DFT results

Q: What does PET-MAD, on structures that it relaxed and DFT didn't give for RbV4O10 (001) (C2/m) (remark: on (001), next to O and V)?
A: The H2 dissociation barrier starting from the gas-phase molecule, with energies and relaxed structures from a machine-learned interatomic potential is 1.75 eV, the transition-state energy ETS for dissociative adsorption of H2 (ML force field for both relaxation and energies) is 1.75 eV and the machine-learned force field (MLFF) energy of side-by-side H2 dissociation products at MLFF-optimized geometries is 1.52 eV.

Task: estimate the PET-MAD, on structures that it relaxed and DFT didn't result for Ni2VPb (001) (I4/mmm) (remark: on (001), nearest to Ni and Pb).
Answer: H2 dissociation barrier starting from the gas-phase molecule, with energies and relaxed structures from a machine-learned interatomic potential 1.41 eV and transition-state energy ETS for dissociative adsorption of H2 (ML force field for both relaxation and energies) 1.41 eV

Q: What does PET-MAD, on structures that it relaxed and DFT didn't give for Pd12Cu3Sb4 (0001) (P63/m) (remark: on (0001), with the saddle 0.16 eV below the gas)?
A: The H2 dissociation barrier starting from the gas-phase molecule, with energies and relaxed structures from a machine-learned interatomic potential is 0.00 eV.

Task: estimate the PET-MAD, on structures that it relaxed and DFT didn't result for HfTi3N4 (201) (Cmmm) (remark: on (201), next to Hf and N).
Answer: H2 dissociation barrier starting from the gas-phase molecule, with energies and relaxed structures from a machine-learned interatomic potential 0.86 eV, transition-state energy ETS for dissociative adsorption of H2 (ML force field for both relaxation and energies) 0.86 eV and machine-learned force field (MLFF) energy of side-by-side H2 dissociation products at MLFF-optimized geometries 0.67 eV

Task: estimate the PET-MAD, on structures that it relaxed and DFT didn't result for Ni11Ru11Al20Te2 (001) (P-4m2) (remark: on (001), nearest to Ru).
Answer: H2 dissociation barrier starting from the gas-phase molecule, with energies and relaxed structures from a machine-learned interatomic potential 1.31 eV and transition-state energy ETS for dissociative adsorption of H2 (ML force field for both relaxation and energies) 1.31 eV

Q: What does PET-MAD, on structures that it relaxed and DFT didn't give for Mn2Pt2Cu3 (31-1) (C2/m) (remark: on (31−1), with the saddle 0.80 eV below the gas)?
A: The H2 dissociation barrier starting from the gas-phase molecule, with energies and relaxed structures from a machine-learned interatomic potential is 0.00 eV.

Q: What does PET-MAD, on structures that it relaxed and DFT didn't give for Co3Al4 (0001) (R-3m) (remark: on (0001), next to Al and Co)?
A: The H2 dissociation barrier starting from the gas-phase molecule, with energies and relaxed structures from a machine-learned interatomic potential is 0.41 eV, the transition-state energy ETS for dissociative adsorption of H2 (ML force field for both relaxation and energies) is 0.41 eV and the machine-learned force field (MLFF) energy of side-by-side H2 dissociation products at MLFF-optimized geometries is -0.53 eV.

Q: What does PET-MAD, on structures that it relaxed and DFT didn't give for IrN4F2 (110) (I41/a) (remark: on (110), next to F and Ir)?
A: The H2 dissociation barrier starting from the gas-phase molecule, with energies and relaxed structures from a machine-learned interatomic potential is 0.16 eV, the H2 dissociation barrier from the adsorbed state, with energies and relaxed structures from a machine-learned interatomic potential is 0.36 eV, the transition-state energy ETS for dissociative adsorption of H2 (ML force field for both relaxation and energies) is 0.16 eV and the machine-learned force field (MLFF) energy of side-by-side H2 dissociation products at MLFF-optimized geometries is 0.06 eV.